Calculations on NbAgCoNi3 [R3m, #160] with RPA@PBEsol (remark: doubtful: it includes the strain energy of another functional's geometry) yield a mixing enthalpy with respect to F-43m NbAgCo4 and F-43m NbAgNi4 of -0.764 meV atom⁻¹.